Crystal & Symmetry & System & Theory & Remark & Isotropic part of the ¹¹⁵In hyperfine interaction [MHz] & b(¹¹⁵In) (A∥ = a + 2b) [MHz] \\
\hline
bixbyite In2O3 & Ia-3 & Mg on In's site next to N on O's site, charge +1, spin 1/2, on the In site with 6 O at a mean 2.19 Å, about C1 symmetry, nucleus: In with 5 O at 2.12 to 2.24 Å and 1 N at 2.29 Å, 2.29 Å from the atom with the most spin & PBEsol on HSE06 geometries & the isotropic part lacks core polarization & -103 & 2.87 \\
zinc-blende indium phosphide & #216 & In on the P site (In$_\text{P}$), charge +2, spin 1, about C3v symmetry, nucleus: In with 4 P at 2.54 to 2.57 Å, 6.49 Å from the atom with the most spin, mean of 6 alike & DD-PBE0 on HSE06 geometries & the ground state is unsure; the isotropic part lacks core polarization & 21.6 & 3.39 \\